First-principles data

oxidation of Ge(OH)3–SnH3 (GeSn model cluster) at the Ge–Sn bond by CH3COOOH(aq), 3 additional explicit water molecules, 1 M etchant, stepwise oxidation by LC-ωPBE-D3(BJ)/SMD//B3LYP-D4 (remark: this method missed its lab check) → ΔG_IM relative to the sum of the isolated reactants (adduct intermediate, T = 25 °C) 38.6 kJ mol⁻¹, Gibbs free energy of TS2 relative to separated reactants (Sn–O formation, Ge–Sn cleavage, O–O cleavage and 2 H transfers, 25 °C) 118.2 kJ mol⁻¹
RhAl [Pm-3m], W migration by the vacancy mechanism, on Al's site, paired with a vacancy of Al, rich limits set by the pure elements or spontaneous vacancies, ignoring other compounds by RPBE on r2SCAN geometries (remark: the same calculation in r2SCAN missed its lab check; diffusion in real samples may be far faster) → E_a for diffusion, equilibrium c_v, Rh-rich 3.00 eV, E_a for diffusion, equilibrium c_v, Al-rich 4.58 eV
reaction in which aqueous H2O2 oxidizes the silicon–silicon bond of the SiF3-Si(SiH3)2GeH3 cluster model for SiGe, 3 additional explicit water molecules, 1 M etchant, stepwise oxidation by ωB97M-V/SMD//B3LYP-D4 (remark: this method missed its lab check) → contribution of the gas-phase electronic energy to Δ‡G at T = 25 °C -17.2 kJ mol⁻¹, continuum solvation contribution to ΔG‡ at 25 °C 17.0 kJ mol⁻¹, ZPE correction to the activation free energy at 25 °C 0.8 kJ mol⁻¹, thermal enthalpy correction to ΔG‡ (excluding ZPE) at 25 °C -2.0 kJ mol⁻¹, −TΔS contribution to ΔG‡ at 25 °C 59.9 kJ mol⁻¹
Ru(0001)-(1×1)-H with H in all fcc hollows, C atom (bonded to 3 H and C; one of 6 alike) of intact adsorbed SiH2(NHtBu)2, areal coverage of 0.63 per square nanometer by r2SCAN ΔSCF on r2SCAN+rVV10 geometries (remark: not checked against measurements; at best metastable, as a reacted form is lower) → initial-state part of the C 1s shift (relative to C bonded to 3 H and C in gaseous SiH2(NHtBu)2, after adding the adsorbate-free surface's work function) 0.89 eV
supported Fe_2 cluster on 1L HfS2 (1T polytype), lowest-energy isomer identified, without surface reaction by rev-vdW-DF2 (remark: the same calculation in r2SCAN+rVV10 missed its lab check; rests on an intact structure that is metastable against reacting with the surface) → binding energy per atom relative to isolated adatoms (positive = bound) -0.45 eV, detachment energy of one atom to an isolated adatom -0.89 eV, formation energy per atom with respect to bulk metal 1.59 eV, average energy per atom needed to remove all atoms of the cluster from the surface to vacuum as free atoms 3.44 eV
sapphire (Al2O3), Hf-Cl pair (Hf_Al–Cl_O), charge +1, spin 1/2, about C1 symmetry, nucleus: Cl with 3 Al at 2.13 to 2.27 Å and 1 Hf at 2.37 Å, part of the defect, 2.37 Å from the atom with the most spin by PBEsol on HSE06 geometries → C_Q(³⁵Cl) 14.1 MHz, Voronoi spin population of the atom 0.072 electrons
a single Ir adatom on monolayer MoS2 under 1.5% of biaxial tension by HSE06//r2SCAN+rVV10 (remark: the same calculation in r2SCAN+rVV10 missed its lab check on barriers) → lowest-barrier direction's hop activation energy 0.986 eV
Al1 As1, substitutional Ni on the Al site (Ni_Al), lowest-energy structure taken separately for each charge by DD-r2SCAN (remark: not checked against measurements) → relaxation volume ΔV_rel of the 0 charge state -5.1 Å³, formation energy sensitivity to equibiaxial tensile strain in the (001) plane for the defect with charge 0, ∂E_form/∂ε 26 meV/%, ∂E_form/∂ε for [110] uniaxial loading with free lateral relaxation, tensile strain positive, charge 0 13 meV/%
the reaction SiH3Cl* → SiH3* + Cl* on Si-terminated CoSi2(111) precovered with 5.4 Co per nm², 1.12 nm² cell by RPBE//rev-vdW-DF2 (remark: an adsorbed state may be short-lived; it may split as it lands; the barrier may be too low, as DFT didn't follow the whole path) → activation energy from the adsorbed reactant 0.53 eV
clean β-Ga2O3 (010) surface, ordered monolayer of the phosphonic acid C4H11O3P (R-PO(OH)2 → RPO3H* + H*, R = butyl, H* on a surface anion) by BEEF-vdW on rev-vdW-DF2 geometries (remark: not checked against measurements; the uncoated surface has a lower, rebuilt form; a small difference, which magnifies errors; at one density or more, protons moved, so the layer isn't quite the equation's product; at one density or more, includes a rearrangement of the surface) → differential reaction energy per molecule from 1.46 to 2.91 molecules/nm² (negative = favorable) -2.8 eV, differential reaction energy per molecule from 2.91 to 4.37 molecules/nm² (negative = favorable) -2.0 eV
α-Ga2O3 (R-3c) doped with Cl on 4.17% of the O sites (2.6×10²¹ cm⁻³), non-SOC calculation, ordered array of neutral impurities, host at its undoped r2SCAN lattice constants by TASK on r2SCAN geometries (remark: not checked against measurements) → Fermi level relative to the conduction band minimum 1.681 eV
slab of Si(110) whose top-layer atoms are each capped with one H, etch step (*Si)(*SiH)2Si• + NF3(g) → (*Si)(*SiH)2SiF + NF2(g) (the dangling bond taking F from NF3), computational cell spanning 1.25 nm² in the surface plane by rev-vdW-DF2//r2SCAN+rVV10 (remark: r2SCAN+rVV10 missed its lab check on barriers; semilocal DFT tends to lower or remove radicals' barriers) → ΔE‡ relative to the adsorbed reactants 0.01 eV, transition-state energy relative to the separated reactants -0.11 eV, reverse activation energy relative to the adsorbed products 3.03 eV, overall activation barrier including desorption (largest uphill energy difference from any state to a later one) 0.12 eV